compound; space group; case; method; remark; result; experiment
2H-silicon carbide; -; -; MACE-MPA-0+D3(BJ) (machine-learned potential); -; formation energy -0.3 eV per atom; SiC (3C, F-43m): formation enthalpy = -62.7 kJ/mol (298 K)
WGeSi; I4mm; (110) surface, 4.6 Å film; GGA-PBEsol; -; work function 4.6 eV; -
cubic CoMn₃; Pm-3m; -; MEAM (force field); -; "G_VRH 46.95 GPa; Young's modulus (Voigt–Reuss–Hill average) 128.0 GPa; maximum zone-centre phonon frequency ω_max of the modelled cell 216.3 cm-1; enthalpy of mixing ΔH_mix with respect to pure Fm-3m manganese and Fm-3m cobalt -57.89 meV atom⁻¹; Voigt-Reuss-Hill Poisson ratio ν_VRH 0.363; longitudinal acoustic velocity (polycrystalline average) 5.288 km s⁻¹"; -
rhombohedral AlScY₂O₆; R-3; -; GGA-PBE; -; "elastic tensor component C33 229.7 GPa; elastic tensor component C44 59.81 GPa; maximum zone-centre phonon frequency ω_max of the modelled cell 688.3 cm-1; Voigt-Reuss-Hill Poisson ratio ν_VRH 0.271; longitudinal acoustic velocity (polycrystalline average) 7.058 km s⁻¹; v_t (polycrystal) 3.957 km s⁻¹"; -
tetragonal tin dioxide; I4/m; (100)-oriented surface, thickness t = 16.2 Å; PBE+D3; -; conduction band minimum below the vacuum level 6.9 eV; SnO2 (P42/mnm): electron affinity = 4.8 eV
trigonal NiFeMn; P3m1; -; GGA-PBE; doubtful: it includes the strain energy of another functional's geometry; formation energy 0.1 eV per atom; -
fluorite-type CoSi2; Fm-3m; -; TPSS; -; average DOS within approximately ±0.4 eV of the Fermi level 0.346 states/eV per atom; -
GeSi3; P-6m2; P substituting for Si (site 1 of 3), 1 in 24; LDA; -; calculated E_LUMO − E_HOMO 0.000 eV; -
trigonal Al₃AsSb₂; P3m1; germanium-for-antimony substitution (site 3 of 4), on 1 of 12 sublattice sites; GGA-PBEsol; -; substitution energy 0.6 eV; -
monoclinic BiSb₃Se₃Te₃; Pm; free-standing 2D crystal, 2L; PBE+D3; doubtful: it includes the strain energy of another functional's geometry; cleavage energy E_cl 0.4 J/m2; -
wurtzite AlAs; P63mc; Pb substituting for Al, 5.56% Pb; revPBE; -; "calculated largest energy gap near the Fermi level 0.697 eV; calculated E_LUMO − E_HOMO 0.000 eV"; undoped AlAs (F-43m): band gap = 2.16 eV (approximate)
Sn2GeSi3N8; C2; neutral Ge-on-Si antisite (site 1 of 2), 28-atom cell; GGA-PBE; -; "calculated largest energy gap near the Fermi level 1.627 eV; calculated E_LUMO − E_HOMO 1.627 eV"; -
tetragonal MgSnO₂; P4/nmm; (100)-oriented surface, thickness t = 7.8 Å; GGA-PBE; -; work function 4.4 eV; -
orthorhombic ordered ZnS₀.₈Se₀.₂; Imm2; (100)-oriented surface, thickness t = 5.7 Å; GGA-PBEsol; -; conduction band minimum below the vacuum level 3.7 eV; -
GeAsSe; -; gallium-for-germanium substitution (site 2 of 2) in a sheet, on 1 of 8 sublattice sites; LDA; doubtful: the moment doesn't fit the electron count, so bands are partly filled on this k-mesh; "total magnetization of the cell 0.848 Bohr magnetons; highest spin moment of any atom 0.045 Bohr magnetons"; -
monoclinic NiPtGe₂; P2₁/m; -; GGA-PBEsol; -; minimum nearest-neighbour distance 2.326 angstrom; -